| crystal | space group | case | functional | result |
|---|---|---|---|---|
| MoPd12 | Im-3 | - | DFT (PBEsol) | volume per atom 15 Å³ per atom |
| MgHf₂Ni₄Al(101̄0) | #164 | film thickness 7.1 Å | DFT (PBEsol) | surface energy 2.5 J m-2 |
| CoBr₂ | #164 | two-dimensional structure, 2 layers thick | r2SCAN meta-GGA | largest local magnetic moment (spin contribution) 2.606 μB |
| IrRh₂Co₃Ni₂ | #12 | - | r2SCAN meta-GGA | magnetic moment 1.2 μB per atom |